zirconium titanium silicide ZrTiSi2 [Pmmm] by DFT-LDA → electronic DOS in a window of about ±0.2 eV centered on the Fermi energy 0.512 states/eV per atom
Ba2PCl [R-3m], +4.5% uniaxial strain along [1-100], other dimensions held by DFT (PBE) → E_strain 11.91 meV atom⁻¹, σ_uniaxial (tensile > 0) 2.228 GPa
magnesium zinc titanium oxide MgZnTi2O6 [R3], +0.5% biaxial strain in the (0001) plane by DFT (PBE) → volume 10.7 Å3/atom
intermetallic Tb2Fe5Zn2 [R-3m] by DFT (PBE) → volume 15.9 Å3/atom